Calculated properties

With transition-state theory on rev-vdW-DF2//r2SCAN+rVV10, we obtain for the reaction Ru(tmm)(CO)3 → Ru(CO)3* + tmm* (Ru(tmm)(CO)3 = tricarbonyl(trimethylenemethane)ruthenium) at a full inhibitor layer of isopropanol (bound by iPrOH → C3H7O* + ½ H2; 3.4 per nm²), less one molecule per cell, on clean Cu(111) (surface cell area 1.48 nm², p = 10 Pa) (remark: not checked against measurements; from a constrained structure, not a true saddle; the inhibitors move aside, over an unknown barrier; the top may be a constrained point on the way into the layer; with estimated vibrations) a log10(k/s⁻¹) from the adsorbed state at 250 °C of 10.5, a log10 of the reverse rate constant in s⁻¹ at 250 °C of 7.3 and a lg(r_f / s⁻¹) per site, reverse reaction excluded, T = 250 °C of -5.0.
With transition-state theory on ωB97M-V//r2SCAN+rVV10, we obtain for the reaction O-H* + HfCl4 → O-HfCl3* + HCl at a full inhibitor layer of pinacolborane (bound by HBpin + H* → BC6H12O2* + H2; 3.3 per nm²) on amorphous HfO₂ with 6.7 OH per 100 Å² of surface (surface cell area 1.19 nm², p = 10 Pa) (remark: not checked against measurements; from a constrained structure, not a true saddle; one patch of a glass that a learned potential made; the true top may be higher; with estimated vibrations) a log10(k/s⁻¹) from the adsorbed state at 250 °C of -4.0.
With transition-state theory on rev-vdW-DF2//r2SCAN+rVV10, we obtain for the reaction O-H* + Ir(MeCp)(chd) → O-Ir(MeCp)(chd·H)* (Ir(MeCp)(chd) = (1,3-cyclohexadiene)(methylcyclopentadienyl)iridium) at a full inhibitor layer of (dimethylamino)trimethylsilane (bound by SiMe3(NMe2) + H* → SiC3H9* + C2H7N; 0.7 per nm²) on methylated amorphous SiO2 (a model of SiOCH), with 2.8 Si-CH3 and 1.4 OH per nm² (1.45 nm² cell, gas at 10 Pa) (remark: not checked against measurements; one patch of a glass that a learned potential made; the slab may have a lower form; with estimated vibrations) a log10(k/s⁻¹) from the adsorbed state at 250 °C of -6.8.
With transition-state theory on optB88-vdW//r2SCAN+rVV10, we obtain for the reaction Ru(acac)2(CO)2 → Ru(acac)2(CO)* + CO* (Ru(acac)2(CO)2 = bis(acetylacetonato)dicarbonylruthenium) at a full inhibitor layer of acetic acid (bound by AcOH → C2H3O2* + ½ H2; 7.6 per nm²) on bare Ru(0001) (1.57 nm² cell, gas at 10 Pa) (remark: not checked against measurements; from a constrained structure, not a true saddle; its electronic state is in doubt; the inhibitors move aside, over an unknown barrier; with estimated vibrations) a log10(k/s⁻¹) from the adsorbed state at 250 °C of -43.8.
Calculations on the reaction Hf(NEtMe)4 → C12H31HfN4* + H* (by C-H scission; Hf(NEtMe)4 = tetrakis(ethylmethylamido)hafnium) at a full inhibitor layer of aniline (bound by aniline → C6H6N* + ½ H2; 2.7 per nm²) on clean W(110) (surface cell area 1.48 nm², p = 10 Pa) with transition-state theory on optB88-vdW//r2SCAN+rVV10 (remark: not checked against measurements; with estimated vibrations) yield a log10(k/s⁻¹) from the adsorbed state at 250 °C of 1.5.
Calculations on the reaction [C2F3O2]* + Mo(CO)6 → [C2F3O2]Mo(CO)5* + CO at a full inhibitor layer of CF3COOH (bound by CF3COOH → C2O2F3* + ½ H2; 5.6 per nm²) on bare TiN(100) surface (surface cell area 1.78 nm², p = 10 Pa) with transition-state theory on optB88-vdW//r2SCAN+rVV10 (remark: not checked against measurements; from a constrained structure, not a true saddle; with estimated vibrations) yield a log10(k/s⁻¹) from the adsorbed state at 250 °C of -55.4.
Calculations on the reaction O-H* + Mo(PhEt)2 → O-Mo(PhEt)(PhEt·H)* (Mo(PhEt)2 = bis(ethylbenzene)molybdenum) on native oxide of molybdenum, modeled as amorphous MoO₃ with 4.1 OH per nm² (surface cell area 1.46 nm², p = 10 Pa) with transition-state theory on optB88-vdW//r2SCAN+rVV10 (remark: r2SCAN+rVV10 missed its lab check on sticking probabilities; a higher saddle may lie on the way; a lower path may exist; one patch of a glass that a learned potential made; other bonds change too; with estimated vibrations) yield a log10(k/s⁻¹) from the adsorbed state at 250 °C of -3.5.